Computed values

[DFT (PBEsol)] CaLaAl2Si2 in P-3m1, Hf substituting for Ca, 1 in 4: energy of substitution = 0.4 eV